We ran PBEsol on the (11-20) Au$_2$CuSn$_3$ surface [P6$_3$22] (3.7 Å film) and found that its mean density of states in a window of roughly ±0.2 eV centred on E$_F$ is 0.459 states/eV per atom.
We ran HSE06 on the (001) surface of HfCoSi2 [Cmcm] (13.6 Å film) and found that its electron work function is 4.49 eV.